Simulation summary

| Compound | Space group | Case | Theory | Remark | Ionization potential [eV] |
|---|---|---|---|---|---|
| ZrTeSe$_{4}$ | C2/m, no. 12 | two-dimensional (2D) nanosheet, 1L nanosheet | rVV10 | - | 5.87 |
| SrH$_{4}$N$_{2}$ | I4$_{1}$/amd, no. 141 | (1 1 0) surface, film thickness 5.8 Å | PBEsol | - | 4.13 |
| Bi$_{2}$Se$_{2}$Te | R3m, no. 160 | two-dimensional (2D) nanosheet, 3-layer | PBEsol+D3 | doubtful | 4.70 |
| Ag$_{2}$Cs$_{3}$Cl$_{3}$Br$_{2}$ | I4/mmm, no. 139 | (1 0 0) surface, film thickness 10.2 Å | HISS | - | 6.21 |
| AgLaSrSe$_{3}$ | P2$_{1}$/m, no. 11 | (1 0 0) surface, film thickness 15.3 Å | PBEsol+D3(BJ) | - | 5.25 |
| GaInPSb | Pmm2, no. 25 | (1 0 0) surface, film thickness 14.7 Å | PBEsol | - | 4.46 |
| MgBiO3 | R-3 | (11-20) surface, 8.4 Å film | LDA | - | 6.35 |
| BiNaK$_{2}$ | P6$_{3}$/mmc, no. 194 | (10$\bar{1}$0) surface, film thickness 4.9 Å | MS0 | - | 1.83 |
| HfS2 | - | Se substituting for S in a sheet, 1 in 24 | PBE0@PBE | - | 7.26 |
| ZrBrCl | R3m, no. 160 | two-dimensional (2D) nanosheet, 4-layer | HSE06+D3(BJ) | doubtful | 4.36 |
| NiGeO$_{3}$ | R$\bar{3}$, no. 148 | (11$\bar{2}$0) surface, film thickness 9.9 Å | r2SCAN | - | 6.79 |
| SnMnTl$_{2}$Cl$_{6}$ | R$\bar{3}$, no. 148 | (11$\bar{2}$0) surface, film thickness 3.7 Å | HSE06 | not the ground state | 6.21 |
| zircon-type VScO$_{4}$ | - | (1 1 0) surface, film thickness 9.6 Å | r2SCAN | - | 8.07 |
| Ba$_{2}$SeH$_{2}$ | P$\bar{3}$m1, no. 164 | (10$\bar{1}$1) surface, film thickness 10.4 Å | LDA | - | 3.25 |
| Ba2CdTeO6 | Fm-3m | (110) surface, 5.9 Å film | r2SCAN | - | 5.77 |
| Hg$_{2}$CdSeO$_{6}$ | P$\bar{1}$, no. 2 | (1 0 0) surface, film thickness 11.9 Å | HSEsol | - | 7.98 |
| GaB$_{2}$P$_{2}$Sb | P3m1, no. 156 | (11$\bar{2}$0) surface, film thickness 3.6 Å | LDA | - | 5.55 |
| InScO3 | R3m | (11-20) surface, 6.8 Å film | r2SCAN | - | 6.33 |
| ZrK$_{2}$F$_{6}$ | C2/c, no. 15 | (0 1 0) surface, film thickness 11.4 Å | HISS | - | 9.53 |
| Al6PAs5 | C2 | (100) surface, 6.0 Å film | HSE06 | - | 5.95 |
| PoBiBr | P3m1, no. 156 | two-dimensional (2D) nanosheet, 1L nanosheet | rVV10 | doubtful | 5.38 |
| Ir$_{2}$NbYSb$_{2}$ | Pmn2$_{1}$, no. 31 | (1 1 0) surface, film thickness 8.0 Å | HSE06 | - | 4.00 |
| GdFeO3-type MnBiO$_{3}$ | - | (1 0 0) surface, film thickness 8.4 Å | r2SCAN | - | 5.16 |
| Sn$_{3}$S$_{4}$Se$_{2}$ | C2/m, no. 12 | two-dimensional (2D) nanosheet, 1L nanosheet | HSE06@PBE | - | 6.66 |
| Ga$_{3}$InN$_{2}$Sb$_{2}$ | Cm, no. 8 | (0 1 0) surface, film thickness 3.8 Å | rev-vdW-DF2 | - | 5.12 |
| WZrMn$_{2}$O$_{8}$ | Cmmm, no. 65 | (0 1 0) surface, film thickness 10.5 Å | r2SCAN | not the ground state | 6.24 |
| (110) KRb2OCl surface | Cmcm, orthorhombic | film 15.8 angstroms in thickness | r2SCAN | - | 1.94 |
| Hg3ZnSe4 | I-42m | (100) surface, 15.0 Å film | N12-SX | - | 6.42 |
| KBr$_{3}$ | P$\bar{1}$, no. 2 | (0 1 0) surface, film thickness 12.3 Å | r2SCAN | - | 6.57 |
| MgPbS2 | R-3m | (11-20) surface, 3.9 Å film | r2SCAN+rVV10 | - | 5.61 |
| La3ScO6 | Amm2 | (010) surface, 4.7 Å film | r2SCAN | doubtful: the cell's symmetry or starting geometry may have kept it from a lower structure | 3.95 |
| BiLaO$_{2}$Se | P2$_{1}$/m, no. 11 | (0 1 0) surface, film thickness 8.1 Å | r2SCAN | - | 4.39 |